SrPdZnGa (space group R3m)
functional: PET-OMat-S (machine-learned potential)
formation energy per atom: -0.52 eV/atom

MgHgZn3S5 (space group R3m)
functional: optB88-vdW
formation energy per atom: -0.92 eV/atom

orthorhombic NbPSiW (space group Imm2)
functional: r2SCAN
formation energy per atom: -0.55 eV/atom

triclinic CsGaTe₂ (space group P1̄)
functional: r2SCAN
formation energy per atom: -0.89 eV/atom